Simulation summary

G0W0@r2SCAN (with r2SCAN's spin-orbit coupling added) predicts that WO₂F₂ in Pmc2₁ has a calculated least direct gap by G0W0 with spin-orbit coupling of 6.01 eV and a calculated excess of the least direct gap over the band gap by G0W0 with spin-orbit coupling of 1.09 eV.
the Bethe-Salpeter equation (on r2SCAN's bands) gives Hg2MoO3(SeO3) in Pbcm a binding energy of the lowest singlet exciton by the Bethe-Salpeter equation of 0.460 eV, a height of the first bright exciton above the lowest singlet of 20 meV, a separation of the lowest singlet from the first that isn't dark of 0.000 meV and a height of the lowest singlet exciton above the lowest triplet of 250.1 meV.
DFT (r2SCAN) predicts that CeThCN in P4/mmm has a share of the equilibrium shape on {001} of 30.8 %.
hybrid DFT (HSE06) gives Ca₆ThO₈ in Fm3̄m a net moment of 0.00 μB/atom.
r2SCAN+rVV10 gives Bi₂O₂(SO₃) in Pc a bulk modulus of 33 GPa.
DFT (r2SCAN) gives HgSb2O6 in P-31m a calculated band gap of 1.18 eV.
hybrid DFT (HSE06) predicts that Dy2HfO5 in Cmcm (remark: 4f levels left out) has a calculated band gap of 5.67 eV.
DFT (r2SCAN) gives Ta₄WMn in P4/mmm a shear modulus of 86 GPa and a Young's modulus of 229 GPa.
DFT (r2SCAN) predicts that the (100) face of CuGa₅Se₈ in C2 has an ionization energy of 5.54 eV.
hybrid DFT (HSE06) predicts that In₃O₄ in Fd3̄m has a volume of 14.1 Å³/atom.
G0W0 with spin-orbit coupling gives Mg₃Ga₂S₆ in R3̄m a calculated band gap of 3.01 eV.
HSE06+D3 gives ZrS₂ in P3̄m1 an energy of formation of -1.75 eV/atom. In experiments on it, the formation enthalpy is -577.4 kJ/mol, or -1.995 eV/atom (hexagonal, 298 K).